With PBEsol, we obtain for V2RhNi (space group P4/mmm) a second-order elastic constant C13 of 195.5 GPa, a second-order elastic constant C33 of 338.6 GPa, a second-order elastic constant C44 of 135.4 GPa, a Poisson's ratio (Voigt–Reuss–Hill average) of 0.338, a longitudinal sound speed in the polycrystalline material of 6.333 km s⁻¹ and a transverse wave speed cT in a polycrystalline solid of 3.135 km s⁻¹. Calculations on NiCo6Ru (space group P4/mmm, #123) with PBEsol yield a second-order elastic constant C13 of 186.5 GPa, a second-order elastic constant C33 of 355.3 GPa, a second-order elastic constant C44 of 186.3 GPa, a max. atomic spin moment ms of 1.639 μ_B, a Poisson's ratio (Voigt–Reuss–Hill average) of 0.265 and a longitudinal sound speed in the polycrystalline material of 6.532 km s⁻¹. With PBEsol, we obtain for Cu2MnCl4 (space group I-4) a second-order elastic constant C13 of 31.22 GPa, a second-order elastic constant C33 of 35.90 GPa, a second-order elastic constant C44 of 7.52 GPa, a Poisson's ratio (Voigt–Reuss–Hill average) of 0.429, a longitudinal sound speed in the polycrystalline material of 3.238 km s⁻¹ and a transverse wave speed cT in a polycrystalline solid of 1.143 km s⁻¹. Calculations on TiSe (space group P-6m2, #187) with r²SCAN yield a second-order elastic constant C13 of 79.36 GPa, a second-order elastic constant C33 of 284.4 GPa, a second-order elastic constant C44 of 121.8 GPa, a Poisson's ratio (Voigt–Reuss–Hill average) of 0.215, a longitudinal sound speed in the polycrystalline material of 6.244 km s⁻¹ and a transverse wave speed cT in a polycrystalline solid of 3.763 km s⁻¹. Calculations on OsIn3 (space group P42/mnm) with r²SCAN yield a second-order elastic constant C13 of 75.10 GPa, a second-order elastic constant C33 of 139.2 GPa, a second-order elastic constant C44 of 71.23 GPa, a Poisson's ratio (Voigt–Reuss–Hill average) of 0.261, a longitudinal sound speed in the polycrystalline material of 4.341 km s⁻¹ and a transverse wave speed cT in a polycrystalline solid of 2.467 km s⁻¹. Calculations on CdK2 (space group P6/mmm, #191) with PBEsol yield a second-order elastic constant C13 of 2.69 GPa, a second-order elastic constant C33 of 16.93 GPa, a second-order elastic constant C44 of 1.09 GPa, a Poisson's ratio (Voigt–Reuss–Hill average) of 0.404, a longitudinal sound speed in the polycrystalline material of 1.940 km s⁻¹ and a transverse wave speed cT in a polycrystalline solid of 0.780 km s⁻¹. With PBEsol, we obtain for SnCuPd2 (space group P4/mmm, #123) a second-order elastic constant C13 of 145.1 GPa, a second-order elastic constant C33 of 219.6 GPa, a second-order elastic constant C44 of 65.84 GPa, a Poisson's ratio (Voigt–Reuss–Hill average) of 0.355, a longitudinal sound speed in the polycrystalline material of 4.670 km s⁻¹ and a transverse wave speed cT in a polycrystalline solid of 2.216 km s⁻¹. Calculations on Mg4Rb2Cs2Sb3As (space group I4mm, #107) (lattice fixed to that of Cs2K2Mg4Sb3As) with PBEsol yield a second-order elastic constant C13 of 14.19 GPa, a second-order elastic constant C33 of 30.71 GPa, a second-order elastic constant C44 of 8.51 GPa, a Poisson's ratio (Voigt–Reuss–Hill average) of 0.255, a longitudinal sound speed in the polycrystalline material of 3.147 km s⁻¹ and a transverse wave speed cT in a polycrystalline solid of 1.803 km s⁻¹. Calculations on Al4In2As5P (space group P3m1, #156) with PBEsol yield a second-order elastic constant C13 of 35.55 GPa, a second-order elastic constant C33 of 138.7 GPa, a second-order elastic constant C44 of 27.63 GPa, a Poisson's ratio (Voigt–Reuss–Hill average) of 0.285, a HV (empirical estimate) of 5.145 GPa and a longitudinal sound speed in the polycrystalline material of 5.152 km s⁻¹. Calculations on ordered KBr0.5I0.5 (space group P4/mmm, #123) with vdW-DF3-opt2 yield a second-order elastic constant C13 of 3.19 GPa, a second-order elastic constant C33 of 37.76 GPa, a second-order elastic constant C44 of 4.09 GPa, a Poisson's ratio (Voigt–Reuss–Hill average) of 0.278, a longitudinal sound speed in the polycrystalline material of 2.878 km s⁻¹ and a transverse wave speed cT in a polycrystalline solid of 1.597 km s⁻¹. With PBEsol, we obtain for CaSrS2O8 (space group R-3, #148) a second-order elastic constant C13 of 40.72 GPa, a second-order elastic constant C33 of 68.44 GPa, a second-order elastic constant C44 of 38.53 GPa, a Poisson's ratio (Voigt–Reuss–Hill average) of 0.298, a longitudinal sound speed in the polycrystalline material of 5.157 km s⁻¹ and a transverse wave speed cT in a polycrystalline solid of 2.769 km s⁻¹. With r2SCAN+D3(BJ), we obtain for Al3Se2S (space group P3m1, #156) a second-order elastic constant C13 of 9.28 GPa, a second-order elastic constant C33 of 33.24 GPa, a second-order elastic constant C44 of 8.32 GPa and a Poisson's ratio (Voigt–Reuss–Hill average) of 0.248.